DFT results

When the (11-20) face of cesium hexafluoroiodate(V) (CsIF6) in R-3 (8.1 Å thick layer) is calculated with PET-MAD-S 1.6 (machine-learned potential), the surface energy σ is 0.04 J m-2. When the LaAu2GaSn (100) surface in P4/nmm (6.8 Å thick layer) is calculated with DFT (PBEsol), the surface energy σ is 1.08 J m-2. We ran r2SCAN meta-GGA on the VRuIrGa (110) surface in F-43m (4.2 Å thick layer) and found that its surface energy σ is 2.03 J m-2. We ran HSE06 hybrid DFT on the (11-20) surface of SrAg2SeTe in P3m1 (6.8 Å film) and found that its surface energy σ is 0.40 J m-2.